The (1 1 0) surface plane of Ni7Cu3 [C2/m, monoclinic] (film thickness 10.1 Å) was studied in LDA, where its work function equals 4.86 eV.

Within vdW-DF-cx, LaYScAlO6 [R3, rhombohedral] is found to have an E_form of -3.63 eV atom⁻¹.

Within r2SCAN, the (1 0 0) surface plane of Co3Si [Cmcm, orthorhombic] (film thickness 9.3 Å) is found to have a work function of 4.60 eV.

The (1 1 0) surface plane of ScZrZn2 [P4/mmm, tetragonal] (film thickness 11.5 Å) was studied in r2SCAN, where its electronic density of states near the Fermi level (within about 0.2 eV) equals 0.758 states/eV per atom.

Within PBEsol, SrAu2In [P6_3/mmc, hexagonal] (remark: without LO-TO splitting) is found to have a top zone-centre optical mode of 139 1/cm.

The (110) surface of Ti2RuNiSb2 [I-42d] (4.2 Å film) was studied in HISS, where its valence band maximum below the vacuum level equals 4.49 eV.

The (1 1 0) surface plane of Cs2RbGaF6 [Fm-3m, cubic] (film thickness 6.5 Å) was studied in PBEsol, where its electron affinity (EA) equals 1.56 eV.

Within HSE06, Ca2RuCoSn4 [Pm, monoclinic] is found to have a computed energy gap of 0.00 eV.

Within PBEsol, a neutral Ca self-interstitial in Ca3Au2Ga7 [C2/m, monoclinic] (36-atom supercell, elemental reference states) is found to have a formation enthalpy of 1.48 eV.

Within r2SCAN, ordered Sn0.5Ge0.5Te2 [I-4, tetragonal] (remark: doubtful: it relaxed to a cell whose proportions differ from the given one's by over 8%) is found to have an electron effective mass m* of 0.46 m₀.

The (11-20) surface of SrMgPdAg [R3m] (11.5 Å film) was studied in HISS+SOC, where its work function equals 3.25 eV.

The (100) surface of SrMnSb2 [P4/nmm] (8.7 Å film) was studied in r2SCAN (remark: not the ground state), where its net magnetic moment μ equals 0.83 μ_B/atom.

Within HSE06, Br at the Se position (site 2 of 3) in Na2GeSe3 [P2_1/c, monoclinic] (substituted fraction x = 1/24) is found to have a cell parameter a of 7.220 Å, a lattice parameter b of 16.35 Å, a c of 6.066 Å, a ⟨d_NN⟩ at the dopant site of 2.951 Å and a relative change in volume per atom of 0.105 %.

Pb substituting for In (site 6 of 6) in In6Te2Se3S [P3m1] (1 in 18) was studied in r²SCAN+D3(BJ), where its total magnetic moment per cell equals 0.989 Bohr magnetons and its largest on-site spin moment equals 0.173 Bohr magnetons.

Bi substituting for Sn in SrSnGe [P3m1] (1 in 9) was studied in r²SCAN+rVV10 (remark: doubtful), where its substitutional energy equals 0.66 eV.

The (0 1 0) surface plane of MgIrP [P2_1/c, monoclinic] (film thickness 10.3 Å) was studied in HSE06, where its computed energy gap equals 0.00 eV.

Within PBEsol, the (0 0 1) surface plane of B19 WIr [Pmma, orthorhombic] (film thickness 14.4 Å) is found to have a surface energy γ of 2.86 J m-2.

Within HSE12s, the (10-10) surface plane of Hf6GeAs2 [P-62m, hexagonal] (film thickness 12.4 Å) is found to have an electronic density of states near the Fermi level (within about 0.2 eV) of 0.545 states/eV per atom.

Within PBEsol, the (1 1 0) surface plane of Cr2Rh3Zn [P4/mmm, tetragonal] (film thickness 4.2 Å) is found to have a net magnetic moment μ of 0.71 μ_B/atom.

The (10-10) surface of ScAuIn [P63/mmc] (4.1 Å film) was studied in r2SCAN, where its work function equals 3.17 eV.

Cd at the Ag position in Sr2YAg2 [P4/mbm, tetragonal] (substituted fraction x = 1/12) was studied in r2SCAN, where its substitutional energy equals 0.01 eV.

Within HSEsol, the (110) surface of TiTa2Ru4Al [P4/mmm] (4.4 Å film) is found to have a computed energy gap of 0.00 eV.

The (11-20) surface plane of ordered ScSe0.5S0.5 [P6_3/mmc, hexagonal] (film thickness 3.7 Å) was studied in SevenNet-l3i5 (machine-learned potential), where its surface energy γ equals 0.75 J m-2.

P at the As position (site 3 of 6) in ordered In0.5Ga1.5BAs3 [Pm, monoclinic] (substituted fraction x = 1/12) was studied in r2SCAN, where its cell parameter a equals 6.677 Å, its lattice parameter b equals 3.843 Å, its c equals 9.547 Å, its mean dopant–neighbour distance over the 4 closest atoms equals 2.363 Å and its relative change in volume per atom equals -1.077 %.

Within rMS-RPBEl, a neutral Ni antisite on the Se site in Ni3Bi2Se2 [I2_13, cubic] (28-atom host supercell) is found to have an electronic density of states near the Fermi level (within about 0.4 eV) of 0.467 states/eV per atom.

The (1 0 0) surface plane of La8AuZn2 [C2/m, monoclinic] (film thickness 9.0 Å) was studied in r2SCAN, where its ⟨d_NN⟩ equals 3.062 Å, its vertical distance between the film's topmost and bottommost nuclei equals 7.011 Å and its smallest interatomic separation equals 2.955 Å.

NbV3Mo2Al2 [C2, monoclinic] was studied in PBEsol, where its E_form equals -0.19 eV atom⁻¹.

Within PBEsol, Mo2AsS2 [P2_1/m, monoclinic] is found to have an E_form of -0.69 eV atom⁻¹.

Cr8B3C [C2] was studied in PET-OMat-S (machine-learned potential), where its average volume per atom equals 9.3 Å³/atom.

Within rev-vdW-DF2, Hg at the In position in indium orthotantalate [Pnc2, orthorhombic] (substituted fraction x = 1/4) is found to have a total magnetic moment per cell of 0.999 Bohr magnetons and a largest on-site spin moment of 0.220 Bohr magnetons.

Hf4InC2As [P-6m2, hexagonal] was studied in r2SCAN, where its cell parameter a equals 3.369 Å, its c equals 13.62 Å, its calculated density equals 11.51 g cm⁻³, its ⟨d_NN⟩ equals 2.453 Å and its smallest interatomic separation equals 2.286 Å.

Within MACE-MPA-0 (machine-learned potential), CaFeSn3 [I4mm, tetragonal] is found to have an average volume per atom of 24.7 Å³/atom.